DFT results

* 4H-SiC(0001), otherwise H-terminated, reaction C2H2(g) → C2H2* (addition to dangling bonds; one C atom bonds to the bare site) at a bare Si atom, a neighbouring Si bears H, 0.98 nm² cell: ωB97M-V//r2SCAN+rVV10 with a CCSD(T) cluster correction (remark: r2SCAN+rVV10 missed its lab check on barriers) activation barrier (from the adsorbed state) 0.15 eV, transition-state energy (relative to the separated reactants) -0.03 eV, reverse barrier 1.16 eV, overall barrier (largest rise from any state to a later one) 0.15 eV
* gaseous SiMe2, name: dimethylsilicon: ωB97M-V//ωB97X-D3(BJ) Si 3p share of the orbital emptied by vertical ionization 49 %, Si 3s share of the orbital emptied by vertical ionization 24 %, C 2p share of the orbital emptied by vertical ionization 14 %, H 1s share of the orbital emptied by vertical ionization 7 %, root-mean-square radius of the orbital emptied by vertical ionization 1.7 Å
* Al(CH3)I2 on the (111) surface of molybdenum: rev-vdW-DF2 zero-point energy change on adsorption -0.01 eV, net Bader charge on the adsorbate -0.39 e, work function change on adsorption (one adsorbate per 1.2 nm²) 0.09 eV, highest harmonic wavenumber of the adsorbate 2978 cm-1
* gas-phase reaction CH3C(CH3)2CH3 → CH3C(CH3)CH3 + CH3: ωB97M-V//PBE0-D3(BJ) reaction enthalpy at 298 K 364.2 kJ/mol
* reaction Rh(CH2CHCHCH2)(Cp)* + O* → Rh(CH2CHCHCH2)* + cyclo[CH(O)CHCHCHCH]* on Rh(111): r2SCAN+rVV10//rev-vdW-DF2 (remark: this method puts whole depositions too far uphill; the slab's lower magnetic state isn't used) reaction energy (each species adsorbed separately) 0.41 eV
* reaction Ru(dmpd)2* → Ru(CH3C(CH)CHC(CH2)CH3)(dmpd)* + H* on Ru(10-15), dmpd: 2,4-dimethylpentadienyl: r2SCAN+rVV10//rev-vdW-DF2 (remark: this method puts whole depositions too far uphill) reaction energy (each species adsorbed separately) -1.69 eV
* a-HfO2 with a surface OH coverage of 6.7 per nm², reaction O-[C3H9Si]* + Hf(NMe2)4 → O-Hf(NMe2)3* + [C3H9Si]NMe2 (Hf(NMe2)4 = tetrakis(dimethylamido)hafnium) at a full inhibitor layer of (diethylamino)trimethylsilane (bound by SiMe3(NEt2) + H* → SiC3H9* + C4H11N; 2.5 per nm²), 1.19 nm² cell: HSE06-D3(BJ)//r2SCAN+rVV10 (remark: not checked against measurements; an unconfirmed saddle; one patch of a glass that a learned potential made; other bonds change too) transition-state energy (relative to the separated reactants) 0.89 eV, activation barrier (from the adsorbed state) 1.89 eV
* amorphous Al2O3 surface at a coverage of 7.2 OH per nm², S atom (in a molecule with no bond to the surface; bonded to H and C) of intact adsorbed PhSH, coverage 0.90 per nm²: HSE06 ΔSCF on r2SCAN+rVV10 geometries (remark: not checked against measurements; one small patch, and a learned potential made the glass; the surface is metastable, as it has a lower form) core-level S 2p3/2 binding-energy shift (relative to S bonded to H and C in gaseous PhSH) 0.15 eV
* CH3/cubic TaN(100) adsorption system (bare surface, distorted), coverage 0.65 per nm², intact: rev-vdW-DF2 (remark: the same calculation in r2SCAN+rVV10 missed its lab check; the thin slab distorts; the surface is metastable, as it has a lower form) adsorption energy (negative if bound) -2.58 eV
* the reaction AlH(Me-amd)* → AlH* + Me-amd* on Ir(111), Me-amd: N,N'-dimethylacetamidinate: optB88-vdW//rev-vdW-DF2 (remark: this method puts whole depositions too far uphill; a bond is so stretched that an adsorbate may be little more than its pieces) reaction energy (each species adsorbed separately) 0.56 eV
* Al3Hf in I4/mmm, O on Al's site, the 2b Al site, D022 structure: r2SCAN + defect scattering theory (remark: not checked against measurements) residual resistivity in the dilute limit (averaged over directions) 46.6 μΩ cm per at.%, residual resistivity in the dilute limit (along a) 43.8 μΩ cm per at.%, residual resistivity in the dilute limit (along c) 52.0 μΩ cm per at.%
* two-atom system of uncharged Te and Pb in free space, lowest electronic state found, relative to the separate atoms: scalar-relativistic Hartree-Fock (remark: not checked against measurements; lacks spin-orbit coupling, which matters here) interaction energy (2 Å apart) 4.312 eV, interaction energy (2.2 Å apart) 0.326 eV, interaction energy (2.4 Å apart) -1.252 eV